Calculations on MgCdZn$_2$S$_4$ in #38 with GW (G0W0 from r2SCAN) yield a calculated smallest direct gap of 3.277 eV.